Computed values

[r2SCAN+rVV10] tetragonal P42/nmc ZrO2 with Cd substituting 3.12% of the cation sites and charge-compensating vacancies on 1.56% of the O sites, σ = 0, single SQS configuration, Zr31CdO63 (remark: not checked against measurements): average high-frequency dielectric constant ε∞ = 5.07